Q: What does DD-PBE0 on r2SCAN geometries give for interstitial Al in densified vitreous SiO2 (charge +1, mean over cells) (remark: not checked against measurements; the glass is a bond-switching model)?
A: The barrier for 10 Å migration out of its deepest site is 2.76 eV.

Task: estimate the transition-state theory on PBE0-D3(BJ) result for the gas-phase reaction Ga(NEtMe)3 + HF → GaF(NEtMe)2 + HNEtMe (remark: not checked against measurements; the reactants first form a complex; the barrier from the reactants' complex may be much higher).
Answer: log10 of the reaction frequency per molecule (s⁻¹) in 100 Pa of co-reactant at 300 °C 6.7 and log10 of the reaction frequency per molecule (s⁻¹) in 100 Pa of co-reactant at 400 °C 6.0

Task: estimate the transition-state theory on ωB97M-V//PBE0-D3(BJ) result for the gas-phase reaction AlCl2(NEtMe) → AlHCl2 + MeN=CHMe (remark: not checked against measurements; the saddle lies below the separated products).
Answer: log10(k∞/s⁻¹) at 200 °C -3.3, log10(k∞/s⁻¹) at 300 °C -0.4 and log10(k∞/s⁻¹) at 400 °C 1.6

Task: estimate the HSE06 result for Al on Hf's site next to a vacancy of O in HfZrO4 (Pc) (polar orthorhombic phase, Hf and Zr in alternate (001) planes, charge +2, spin 1/2, on the O site with 2 Hf and 2 Zr at a mean 2.19 Å, about C1 symmetry, nucleus: O with 2 Hf at 2.05 to 2.25 Å and 1 Zr at 2.10 Å, 2.62 Å from the atom with the most spin).
Answer: Fermi contact hyperfine coupling a_iso of ¹⁷O -15.9 MHz, oxygen-17 anisotropic hyperfine constant b, defined by A∥ = a + 2b -11.3 MHz, nuclear quadrupole coupling constant of ¹⁷O 1.67 MHz, η_EFG 0.60, net spin within the atom's Voronoi cell 0.064 electrons and PAW-sphere s spin population of the atom 0.002 electrons

Q: What does ωB97M(2)//PBE0-D3(BJ) give for the gas-phase reaction Rh(iPr-amd)3 + H2 → RhH(iPr-amd)2 + HiPr-amd (iPr-amd: N,N'-diisopropylacetamidinato) (remark: not checked against measurements)?
A: The enthalpy change of the reaction at 298 K is 79.8 kJ/mol.

Task: estimate the RPBE//r2SCAN+rVV10 result for the reaction HCl(g) → Cl(surface) + 1/2 H2(g) on NiAl(110) slab, initially bare, with Cl surface coverage of 17.3 atoms per square nanometre (0.92 nm² cell) (remark: r2SCAN+rVV10 missed its lab check; a rebuilt layer, which a real surface needn't reach).
Answer: mean ΔE_rxn from zero up to this coverage -0.50 eV

Task: estimate the r2SCAN+rVV10 result for a 4-atom Ni cluster on hydroxylated α-Al2O3(0001), with 15.3 bridging OH per nm² (lowest form found, unreacted with the surface) (remark: this method missed its lab check).
Answer: energy gain per atom on clustering of isolated adatoms (positive if clustering is favorable) 1.34 eV, reaction energy for cluster(N) → cluster(N−1) + isolated adatom, all adsorbed 2.36 eV, formation energy per atom relative to the bulk metal 2.30 eV, per-atom atomization energy of the supported cluster, to free atoms and the bare surface 2.55 eV and fragmentation energy into adsorbed clusters of 2 and 2 atoms 1.98 eV

Task: estimate the CCSD(T)//PBE0-D3(BJ) result for the gas-phase reaction Hf(SiH3)(OMe)3 → Hf(OMe)3 + SiH3 (remark: not checked against measurements).
Answer: enthalpy of bond dissociation at 298 K 279.1 kJ/mol